Simulation summary

* AlN, complex of germanium replacing aluminum and sulfur replacing nitrogen, charge -1, spin 1/2, about Cs symmetry, nucleus: Al with 4 N at 1.89 to 1.92 Å and 1 Ge at 2.58 Å, 2.58 Å from the atom with the most spin, mean of 2 alike: PBEsol on HSE06 geometries ²⁷Al quadrupolar coupling constant 1.79 MHz, net spin within the atom's Voronoi cell 0.058 electrons
* α-Al2O3 in R-3c, complex of yttrium replacing aluminum and yttrium replacing aluminum, charge -1, spin 1/2, about C1 symmetry, nucleus: Al with 6 O at 1.81 to 1.99 Å, 4.73 Å from the atom with the most spin: r²SCAN on HSE06 geometries ²⁷Al quadrupolar coupling constant -4.81 MHz, net spin within the atom's Voronoi cell 0.009 electrons